First-principles data

Within GGA-PBEsol, ordered Ge0.25Si0.75 (P-4m2) (ε_biax = +1.2% in the (110) plane) is found to have a transverse speed of sound in a polycrystal of 4.351 km/s and an elastic Debye temperature of 519.6 K.
ordered Sc0.75Al0.25N (Imm2) was studied in GGA-PBEsol, where its transverse speed of sound in a polycrystal equals 4.507 km/s and its elastic Debye temperature equals 649.6 K.